Calculated properties

Ca3MgTe4 (Cmmm), (241) surface, ending in Ca2Te2 (out of Ca3MgTe4) over Ca3MgTe4, from the bulk band edges by HSE06 hybrid DFT => electron affinity 2.49 eV